According to r2SCAN+rVV10, Sr₂CaSnSe₄ [P2/m, #10] (at 300 K) has an intragrain lattice thermal conductivity along a for a grain size of 100 nm of 1.7 W/m-K, a b-axis lattice thermal conductivity of a single 100 nm grain of 2.0 W/m-K and a lattice contribution to the thermal conductivity along c within one grain of size 100 nm of 1.8 W/m-K.
According to r2SCAN+U, neodymium orthoferrite perovskite has a Nd RMS displacement per axis at 298 K of 0.069 angstrom, a Fe RMS displacement per axis at 298 K of 0.062 angstrom and an O RMS displacement per axis at 298 K of 0.077 angstrom.